Computed values

Task: estimate the CCSD(T) with measured sublimation enthalpies result for the reaction Ir(cod)Cp(g) + 7/6 HCHO(g) → Ir(s) + 17/6 CpH(g) + 7/6 H2O(g) (cod: 1,5-cyclooctadiene).
Answer: enthalpy of reaction at 298 K 0.34 eV

Task: estimate the ωB97M-V with measured sublimation enthalpies result for the overall reaction MoO2Br2(g) + 3 CH3OH(g) → Mo(s) + 3 HCHO(g) + 2 HBr(g) + 2 H2O(g) (remark: this method missed its lab check).
Answer: enthalpy of reaction at 298 K 1.89 eV

Task: estimate the ωB97M-V with measured sublimation enthalpies result for the reaction Rh(C2H4)2(acac)(g) + 43/2 O3(g) → Rh(s) + 7 CO2(g) + 2 CO(g) + 43/2 O2(g) + 15/2 H2O(g) (acac: acetylacetonate) (remark: this method missed its lab check).
Answer: enthalpy of reaction at 298 K -86.94 eV

Task: estimate the ωB97M-V with measured sublimation enthalpies result for the reaction Ru(acac)3(g) + 3/2 SiH(CH3)3(g) → Ru(s) + 3/2 SiH3OC(CH3)(CHC(CH3)(O))(g) + 21/4 C2H4(g) + 3/2 CO2(g) (acac: acetylacetonate) (remark: this method missed its lab check).
Answer: enthalpy of reaction at 298 K 4.18 eV